DFT results

Zn2AlGa3O8 [R-3m] was studied in DFT-LDA (remark: doubtful: it includes the strain energy of another functional's geometry), where its energy of mixing from ZnGa2O4 and ZnAl2O4 in the Fd-3m structure equals 5.516 meV/atom.